Calculated properties

Q: What does r2SCAN+rVV10 give for monoclinic P21/c Hf0.5Zr0.5O2 co-doped with Y (12.5%) and Mo (6.25%) on the cation sublattice (fully relaxed, single Hf13Zr13Y4Mo2O64 SQS)?
A: The Born effective charge Z* of Y (average) is 4.00 e, the Born effective charge Z* of Hf (average) is 5.25 e, the Born effective charge Z* of Zr (average) is 5.28 e, the Born effective charge Z* of Mo (average) is 6.36 e and the Born effective charge Z* of O (average) is -2.59 e.